At the WC level, BrIO₆Rb₂ in #160 shows an average electron effective mass of 0.50 m_e.
According to GGA-PBEsol, Ge₂O₆Ti in #5 has an average electron effective mass of 1.33 m_e.
At the GGA-PBEsol level, Al₂As₆Ga₃In in #8 shows an average electron effective mass of 0.04 m_e.
At the PBE+D3 level, Bi2SSeTe in R3m (remark: doubtful: the gap is so narrow that the bands may be inverted) shows an average electron effective mass of 0.14 m_e.
At the PBE+D3(BJ) level, C₂GeSi₄Sn in #6 shows an average electron effective mass of 0.33 m_e.
According to rev-vdW-DF2, a 2D sheet of GeSe₂Sn in #26 (2 ML) has an average electron effective mass of 0.34 m_e.
According to GGA-PBEsol, LaO₆Sc₂Y in #121 has an average electron effective mass of 0.97 m_e.
According to GGA-PBEsol, MgHfO₃ (magnesium hafnate) in #140 has an average electron effective mass of 0.32 m_e.